Computed values

When arsenic substituting for cadmium in stannite Cu₂CdSiTe₄ (1-in-4 replacement) is calculated with r2SCAN0 (remark: doubtful), the total spin magnetic moment of the cell is 0.500 Bohr magnetons and the maximum local spin moment is 0.145 Bohr magnetons.

We ran r2SCAN+rVV10 on neutral copper in an interstitial position in Cr₃AgO₈ (space group P1̄, triclinic) (supercell of 36 atoms) and found that its total spin magnetic moment of the cell is 10 Bohr magnetons and its maximum local spin moment is 2.442 Bohr magnetons.

We ran r2SCAN+rVV10 on yttrium substituting for strontium in SrV₂O₅ (space group P2₁/m, monoclinic) (1-in-4 replacement) (remark: doubtful) and found that its total spin magnetic moment of the cell is 0.002 Bohr magnetons and its maximum local spin moment is 0.962 Bohr magnetons.

We ran WC on molybdenum substituting for chromium in CrAuSe₄ (space group P2/m, monoclinic) (1-in-4 replacement) (remark: doubtful: the moment doesn't fit the electron count, so bands are partly filled on this k-mesh) and found that its total spin magnetic moment of the cell is 0.561 Bohr magnetons and its maximum local spin moment is 3.131 Bohr magnetons.

We ran HISS on neutral copper in an interstitial position in AmOCl (americium oxychloride) (space group P4/nmm, tetragonal) (supercell of 24 atoms) and found that its total spin magnetic moment of the cell is 49 Bohr magnetons and its maximum local spin moment is 5.447 Bohr magnetons.

When a neutral indium-site vacancy in Sc₂InN₃ (space group P2/m, monoclinic) (supercell of 24 atoms) is calculated with r²SCAN, the total spin magnetic moment of the cell is 2.938 Bohr magnetons and the maximum local spin moment is 0.531 Bohr magnetons.

When titanium substituting for indium in Y₂ScInN₄ (space group Pmm2, orthorhombic) (1-in-4 replacement) is calculated with OFR2 (remark: doubtful), the total spin magnetic moment of the cell is 0.277 Bohr magnetons and the maximum local spin moment is 0.095 Bohr magnetons.

We ran LDA on a neutral phosphorus antisite on the gallium site (site 2 of 6) in Ga₃PAs₂ (space group P3m1, trigonal) (supercell of 36 atoms) (remark: doubtful) and found that its total spin magnetic moment of the cell is 0.064 Bohr magnetons and its maximum local spin moment is 0.007 Bohr magnetons.

When Cl substituting for O (site 1 of 2) in CrPO4F (space group C2/c) (1 in 16) is calculated with r2SCAN+rVV10, the total spin magnetic moment of the cell is 9 Bohr magnetons and the maximum local spin moment is 2.107 Bohr magnetons.

We ran B3PW91 on phosphorus substituting for oxygen (site 2 of 4) in CaAl₂O₄ (monocalcium aluminate) (space group P2₁/m, monoclinic) (P doping level: 12.5%) (remark: doubtful) and found that its total spin magnetic moment of the cell is 0.333 Bohr magnetons and its maximum local spin moment is 0.115 Bohr magnetons.

When phosphorus substituting for oxygen in MoOCl₄ (molybdenum oxytetrachloride) (space group I4, tetragonal) (1-in-4 replacement) is calculated with LDA, the total spin magnetic moment of the cell is 1 Bohr magnetons and the maximum local spin moment is 0.191 Bohr magnetons.

We ran PBEsol on Ag substituting for Cu in NaCuMnSe2 (space group Cm) (1 in 6) (remark: doubtful: it relaxed to a cell whose proportions differ from the given one's by over 8%) and found that its total spin magnetic moment of the cell is 0.000 Bohr magnetons and its maximum local spin moment is 3.965 Bohr magnetons.

When sulfur substituting for chlorine in Sr₂CuO₂Cl (space group R3̄m, rhombohedral) (1-in-4 replacement) is calculated with r2SCAN+D4, the total spin magnetic moment of the cell is 1 Bohr magnetons and the maximum local spin moment is 0.189 Bohr magnetons.

When palladium substituting for cobalt in Ir₇Co (space group Fm3̄m, cubic) (1-in-4 replacement) is calculated with HSE06 (remark: doubtful), the total spin magnetic moment of the cell is 10.95 Bohr magnetons.

We ran AM05 on strontium substituting for sodium in cubic NaO₃Cl (1-in-8 replacement) and found that its total spin magnetic moment of the cell is 0.999 Bohr magnetons and its maximum local spin moment is 0.089 Bohr magnetons.

We ran r2SCAN+D3(BJ) on copper substituting for zinc in ZnAl₂Se₃Te (space group P1, triclinic) (1-in-5 replacement) and found that its total spin magnetic moment of the cell is 1 Bohr magnetons and its maximum local spin moment is 0.269 Bohr magnetons.